formula & space group & case & functional & remark & highest zone-center phonon [cm⁻¹] \\
\hline
Hf2Zr2C & P4/mmm & - & BEEF-vdW & without LO-TO splitting & 489 \\
Zr3S3Se2Te & Cm & biaxial ε∥ = +1.5%, (001) plane & rVV10 & without LO-TO splitting & 294 \\